| Compound | System | Functional | Remark | Defect level (+2/+1) above E<sub>V</sub> of a-In<sub>2</sub>O<sub>3</sub> [eV] |
|---|---|---|---|---|
| Si on In's site near the interface of amorphous HfO2 on amorphous In2O3 | 3.1 Å into the amorphous In2O3 from interface 1 | DFT (r2SCAN) | one site in one model; one charge is only metastable; the glass itself may hold the carrier; includes a wider rearrangement of the stack; the same calculation in HSE06 missed its lab check | -0.06 |